titanium diarsenide (TiAs2) in No. 58, (010)-oriented surface, 9.8 Å film; r2SCAN; workfunction 4.8 eV